Calculated properties

compound; symmetry; system; theory; electron affinity [eV]; experiment
orthorhombic Sb2Se3; Pnma; 2D slab, 1-layer; PBE0@PBE; 3.9; Sb2Se3 (Pnma): electron affinity 4.15 eV